Computed values

compound & space group & case & theory & remark & result \\
\hline
InNbO4 & P2/c & - & r2SCAN0 & - & computed band gap 5.9 eV \\
Ti6Ge2Si & P-62m & - & optPBE-vdW & - & volume 16 Å³/atom \\
AlW4B & I422 & - & PET-OMat-S (machine-learned potential) & - & volume 14 Å³/atom \\
Li2Cd2PAs & R3m & - & PBEsol & - & shear modulus (Hill average) 35.77 GPa; Young's modulus (Hill average) 88.59 GPa; elastic constant C11 105.8 GPa; elastic constant C12 33.00 GPa; elastic constant C13 30.14 GPa \\
Zr3ScN4 & Pm-3m & - & AM05 & - & density of states within about 0.2 eV of the Fermi level 0.287 states/eV per atom \\
Ba3Sb2O8 & R-3m & +2.4% biaxial strain in the (0001) plane & PBEsol+D3 & - & energy relative to the unstrained cell 6.633 meV/atom; mean in-plane stress, positive in tension 2.502 GPa \\
HgPdZr4 & P4/mmm & - & PBEsol & - & lowest optical phonon at the zone centre (negative if imaginary) 69.92 cm⁻¹ \\
MgCdPt2In2 & P-4m2 & +2% biaxial strain in the (001) plane, other dimensions held & PBEsol & without LO-TO splitting & top optical phonon 233 cm-1 \\
Sn2HfO6 & P-31m & +1.2% uniaxial strain parallel to [0001] & LDA & - & lowest optical phonon at the zone centre (negative if imaginary) 84.35 cm⁻¹ \\
SnSi7 & P3m1 & +3.6% biaxial strain in the (0001) plane & PBEsol & - & density of states within about 0.2 eV of the Fermi level 0.091 states/eV per atom; energy relative to the unstrained cell 30.99 meV/atom; mean in-plane stress, positive in tension 6.052 GPa \\
InCuMg & I4mm & - & rMS-RPBEl & doubtful & mean Fermi velocity 9.593 10⁵ m/s \\
Pb2MgSe2Te & Immm & - & GW (G₀W₀@r2SCAN) & - & computed band gap 0.8 eV \\
CaLa2Ru & R-3m & - & r2SCAN & - & energy of formation -0.2 eV/atom \\
Ga3Hg3Te2SeI3 & P31m & - & rVV10 & without LO-TO splitting & top optical phonon 234 cm-1 \\
IrAgCu2Al4 & P3m1 & - & LDA & - & computed band gap 0.0 eV \\
AlGa2As3 & Pmm2 & - & r2SCAN & - & density 4.748 g/cm³; mean distance to the nearest neighbour 2.454 Å; lattice constant a 4.012 Å; lattice constant b 12.03 Å; lattice constant c 5.667 Å; mean distance from the As site to its 4 nearest neighbours 2.456 Å \\